Calculated properties

[DFT-r2SCAN] host Zn-O bond close to the interface of an amorphous Al2O3 film on amorphous InGaZn4O7, 0.1 Å into the amorphous InGaZn4O7 from interface 2, total charge 0, reaction: Zn-O + H2 → Zn-H + H-O (remark: one path at one site in one model; not checked against measurements): initial-state energy on the reaction path, measured from the bare neutral site and isolated H2 = 0.62 eV, relative energy of the transition state (zero: separated neutral site and H2 gas molecule) = 1.52 eV, final-state energy, E_FS, with the bare neutral site and H2 in the gas phase as the energy zero = 0.56 eV
[HISS] O-vacancy defect near the interface of an amorphous HfO2 film on amorphous Al2O3, 5.0 Å into the amorphous Al2O3 from interface 1, total charge 0, reaction: the O vacancy + H2 → 2 H on its cations (remark: one path at one site in one model; may include a change elsewhere in the stack; not checked against measurements): initial-state energy on the reaction path, measured from the bare neutral site and isolated H2 = 2.85 eV, relative energy of the transition state (zero: separated neutral site and H2 gas molecule) = 3.16 eV, final-state energy, E_FS, with the bare neutral site and H2 in the gas phase as the energy zero = -0.50 eV